Calculated properties

Compound	Symmetry	Functional	Volume increase of the magnetic state relative to the nonmagnetic state [%]	Σ_M [%]
Hf2Fe3Si	P63/mmc	r2SCAN meta-GGA	5.01	2.07